First-principles data

1. Si2CN4 (Aea2), yttrium incorporated on the silicon sublattice: DD-RSH-CAM distance between Y and its nearest neighbor N in the +3 charge state 2.27 angstrom, off-centre displacement of the Y atom at charge +3 2.04 angstrom, distance between Y and its nearest neighbor N in the +2 charge state 2.27 angstrom, off-centre displacement of the Y atom at charge +2 1.95 angstrom, distance between Y and its nearest neighbor N in the 0 charge state 2.17 angstrom, off-centre displacement of the Y atom at charge 0 0.87 angstrom